Computed values

DFT (PBEsol) run on tetragonal BiSn3Ni12 in P4/mmm, No. 123, Zn-on-Ni substitution (Zn_{Ni}) (site 3 of 5), dopant: Zn, 4.17% finished: density of states within about 0.4 eV of the Fermi level = 0.638 states/eV per atom